1. 2H-molybdenum ditelluride: r²SCAN+rVV10 vacuum-level shift from one side of a freestanding layer to the other 0.00 eV